DFT results

Within r²SCAN, Ag3Au7Zn2 [P2/m] is found to have a mean net atomic charge of Ag from Bader analysis of 0.19 e, a mean net atomic charge of Au from Bader analysis of -0.24 e and a mean net atomic charge of Zn from Bader analysis of 0.53 e.

CsK2Te2 [P21/m] was studied in r2SCAN+rVV10, where its mean net atomic charge of Cs from Bader analysis equals 0.77 e, its mean net atomic charge of K from Bader analysis equals 0.77 e and its mean net atomic charge of Te from Bader analysis equals -1.15 e.